Tl3TaS4 [I-43m]; vdW-DF-cx; magnetic moment per atom 0.00 μB/atom
Rb5Co2O7 [Cmce]; r²SCAN+U; magnetic moment per atom 0.00 μB/atom